Computed values

According to r2SCAN+rVV10, the (102) surface of CdIn2GeN4 (space group I-42m) has a surface energy per unit area of 1.83 J/m2.